Simulation summary

compound & case & functional & remark & areal density of contacts from the film's Ga to the electrode's Ir [per nm²] & shortest length of contacts from the film's Ga to the electrode's Ir [Å] & mean length of contacts from the film's Ga to the electrode's Ir [Å] \\
\hline
(0001)-oriented wurtzite GaN between shorted (111)-oriented iridium electrodes & 8 cation planes thick, fcc Ir strained to fit the film, abrupt single-domain model, at the interface that the polarization points toward & r²SCAN+rVV10 & not checked against measurements; the film reconstructed here & 26.6 & 2.48 & 2.77 \\